First-principles data

According to r²SCAN with HSE06 band edges, the Au interstitial in polar orthorhombic zirconia (remark: a lower state may be missing; spin-orbit coupling matters here, and is left out; less sure for a partly filled d or f shell; the carriers may be the host's own; the host's gap may be too narrow) has a (3+/1+) thermodynamic transition level above the valence band edge of 1.74 eV and a (3+/1+) thermodynamic transition level below the conduction band edge of 3.76 eV.

According to DD-PBE0 on r²SCAN geometries, interstitial Cu in amorphous SrTiO₃ (ensemble mean over amorphous models, lowest-energy site in each) (remark: not checked against measurements; a learned potential made the glass) has a (2+/1+) thermodynamic transition level above the valence band edge of 2.69 eV.

According to r²SCAN+rVV10 on r²SCAN geometries, interstitial Sr in amorphous Si₃N₄ (ensemble mean over amorphous models, lowest-energy site in each) (remark: not checked against measurements; a learned potential made the glass; the guest binds to a flaw of the glass in some cells; a charge between them is left out, as it didn't stay on the guest) has a (2+/0) thermodynamic transition level above the valence band edge of 1.42 eV.

At the r²SCAN with HSE06 band edges level, the B interstitial in cubic calcium fluoride (remark: a lower state may be missing; the host's gap may be too narrow) shows a (1+/0) thermodynamic transition level above the valence band edge of 6.37 eV, a (1+/0) thermodynamic transition level below the conduction band edge of 3.07 eV, a (0/1-) thermodynamic transition level above the valence band edge of 7.01 eV and a (0/1-) thermodynamic transition level below the conduction band edge of 2.44 eV.

At the DD-RSH-CAM level, interstitial As in cubic Y2O3 (Ia-3) (remark: a lower state may be missing; an unsure finite-size correction; the host's gap may be too wide; this method missed its lab check) shows a (5+/3+) thermodynamic transition level above the valence band edge of 2.34 eV and a (5+/3+) thermodynamic transition level below the conduction band edge of 4.75 eV.

At the r²SCAN with HSE06 band edges level, Li on Sn's site in rutile SnO2 (P42/mnm) (remark: an unsure finite-size correction; the host's gap may be too narrow; the carriers probably lie mostly on the host's atoms) shows a (2-/3-) thermodynamic transition level above the valence band edge of 2.14 eV and a (2-/3-) thermodynamic transition level below the conduction band edge of 0.71 eV.

At the DFT-HSE06 level, the F interstitial in bixbyite scandium oxide (remark: a lower state may be missing; the host's gap may be too narrow; the guest may have taken a host atom's site; this method missed its lab check) shows a (3+/2+) thermodynamic transition level above the valence band edge of 0.36 eV, a (3+/2+) thermodynamic transition level below the conduction band edge of 5.35 eV, a (2+/1+) thermodynamic transition level above the valence band edge of 0.70 eV, a (2+/1+) thermodynamic transition level below the conduction band edge of 5.01 eV, a (1+/1-) thermodynamic transition level above the valence band edge of 1.53 eV and a (1+/1-) thermodynamic transition level below the conduction band edge of 4.19 eV.

At the PBEsol on r²SCAN geometries level, an extra Cu atom in organosilicate glass (SiCOH) with two methyl groups to three Si (mean over cells' lowest sites) (remark: not checked against measurements; the glass is a bond-switching model) shows a (1+/1-) thermodynamic transition level above the valence band edge of 3.70 eV.

At the G₀W₀@r²SCAN + r²SCAN relaxation energies level, a Mo-on-Si substitution in 4H-silicon carbide (site 2a, first coordination shell 4 × C, average site–C distance 1.88 Å) (remark: less sure for a partly filled d or f shell; the host's gap may be too narrow; not converged with the cell's size; not checked against measurements) shows a (2+/1+) thermodynamic transition level above the valence band edge of 0.78 eV.

According to dielectric-dependent range-separated hybrid r²SCAN, Cl substituting for O in free-standing monolayer BiOCl (remark: the same atoms are lower as another defect; such values missed their lab check) has a (1+/0) thermodynamic transition level above the valence band edge of 3.67 eV, a (1+/0) thermodynamic transition level below the conduction band edge of 1.26 eV, a defect level ε(+1/0) with respect to the vacuum level of -5.13 eV, a (0/1-) thermodynamic transition level above the valence band edge of 4.28 eV, a (0/1-) thermodynamic transition level below the conduction band edge of 0.65 eV and a defect level ε(0/-1) with respect to the vacuum level of -4.53 eV.

According to DD-RSH-CAM, a N-on-O substitution in LiNbO3-type lithium tantalate (remark: an unsure finite-size correction; this method missed its lab check) has a (5+/4+) thermodynamic transition level above the valence band edge of 2.46 eV and a (5+/4+) thermodynamic transition level below the conduction band edge of 4.16 eV.

At the r²SCAN with HSE06 band edges + a hydrogenic model with r²SCAN's band mass level, the As interstitial in indium gallium zinc oxide (R3m) (remark: a lower state may be missing; the host's gap may be too narrow) shows a (1+/0) thermodynamic transition level above the valence band edge of 3.00 eV and a (1+/0) thermodynamic transition level below the conduction band edge of 0.03 eV.

According to DFT-r2SCAN, an extra Mo atom in amorphous SiBCN with 8% H (mean over cells' lowest sites) (remark: not checked against measurements; the glass is a bond-switching model; charge or spin leaves the guest in some cells; the guest binds to a flaw of the glass in some cells; a charge between them is left out, as it didn't stay on the guest; inside a band) has a (4+/2+) thermodynamic transition level above the valence band edge of -0.51 eV.

At the r²SCAN+rVV10 level, F substituting for Se in free-standing monolayer InSe (remark: such values missed their lab check) shows a (1+/0) thermodynamic transition level above the valence band edge of 1.31 eV, a (1+/0) thermodynamic transition level below the conduction band edge of 0.76 eV, a defect level ε(+1/0) with respect to the vacuum level of -4.96 eV, a (0/1-) thermodynamic transition level above the valence band edge of 1.61 eV, a (0/1-) thermodynamic transition level below the conduction band edge of 0.46 eV and a defect level ε(0/-1) with respect to the vacuum level of -4.66 eV.

At the HISS level, a vacancy of Al in alpha-Al2O3 (R-3c) (net spin 2 μB at charge +1 and 3 μB at charge 0, in a metastable form at charge 0) (remark: this method missed its lab check) shows a (1+/0) thermodynamic transition level above the valence band edge of 1.67 eV and a (1+/0) thermodynamic transition level below the conduction band edge of 7.77 eV.

According to DD-r²SCAN, a substitutional Rh dopant in c-silicon (ground-state structure at each charge state q) has a (1+/0) thermodynamic transition level above the valence band edge of 0.57 eV, a shift per unit pressure of the (+1/0) defect level measured from the valence band edge, ET − EV of -3 meV/GPa and a linear pressure coefficient of E_CBM − ε(+1/0) of -14 meV/GPa. As measured, Si (Fd-3m) has a defect level below the conduction band of 0.52 eV (single crystal, for Rh, donor, substitutional, quenched sample).

At the PBEsol on r²SCAN geometries level, an extra Ga atom in organosilicate glass (SiCOH) with CH2 as a quarter of its bridges (mean over cells' lowest sites) (remark: not checked against measurements; the glass is a bond-switching model) shows a (1+/0) thermodynamic transition level above the valence band edge of 3.57 eV.

At the DFT-HSE06 level, the Ru interstitial in 2H-molybdenum disulfide (P6₃/mmc) (remark: a lower state may be missing; less sure for a partly filled d or f shell; this method missed its lab check) shows a (2+/0) thermodynamic transition level above the valence band edge of 0.52 eV, a (2+/0) thermodynamic transition level below the conduction band edge of 0.93 eV, a (0/1-) thermodynamic transition level above the valence band edge of 0.87 eV and a (0/1-) thermodynamic transition level below the conduction band edge of 0.58 eV.

At the DFT-r2SCAN level, nitrogen substituting for oxygen in amorphous indium gallium zinc oxide (In:Ga:Zn = 3:1:1) (O site originally coordinated by Ga (1.83 Å) and two In (2.07 and 2.20 Å)) (remark: a learned potential made the glass; not checked against measurements, and a related check on crystals missed; one site in one model; in a larger cell the conduction band may take its electrons) shows a (1+/1-) thermodynamic transition level above the valence band edge of 0.92 eV.

According to dielectric-dependent range-separated hybrid r²SCAN, Sc_W in free-standing monolayer 2H-WS₂ (remark: such values missed their lab check) has a (1-/2-) thermodynamic transition level above the valence band edge of 2.41 eV, a (1-/2-) thermodynamic transition level below the conduction band edge of 0.52 eV and a defect level ε(-1/-2) with respect to the vacuum level of -4.02 eV.

At the r²SCAN+rVV10 + spin-orbit coupling level, Nb substituting for W in an isolated 2H-WSe₂ monolayer biaxially stretched by 4% (remark: a carrier spreads over the cell; such values missed their lab check) shows a (0/1-) thermodynamic transition level above the valence band edge of 0.37 eV, a (0/1-) thermodynamic transition level below the conduction band edge of 0.59 eV and a defect level ε(0/-1) with respect to the vacuum level of -4.89 eV.

According to DFT-HSE06, a Li-on-In substitution in bixbyite indium oxide (Ia-3) (substitutional on Wyckoff letter d (multiplicity 24), surrounded by 6 oxygen atoms averaging 2.19 Å away) (remark: the host's gap may be too narrow) has a (0/2-) thermodynamic transition level above the valence band edge of 1.71 eV and a (0/2-) thermodynamic transition level below the conduction band edge of 0.89 eV.

At the G₀W₀@r²SCAN + r²SCAN relaxation energies level, a substitutional Be dopant in diamond (carbon) (remark: the host's gap may be too narrow; not converged with the cell's size; not checked against measurements) shows a (0/1-) thermodynamic transition level above the valence band edge of 1.31 eV.

According to rev-vdW-DF2, interstitial S inside the layer in free-standing monolayer GaS (remark: its spin or shape changed in this method; such values missed their lab check) has a (0/1-) thermodynamic transition level above the valence band edge of 2.70 eV, a (0/1-) thermodynamic transition level below the conduction band edge of -0.27 eV, a defect level ε(0/-1) with respect to the vacuum level of -3.75 eV, a (2+/0) thermodynamic transition level above the valence band edge of -0.47 eV, a (2+/0) thermodynamic transition level below the conduction band edge of 2.90 eV and a defect level ε(+2/0) with respect to the vacuum level of -6.92 eV.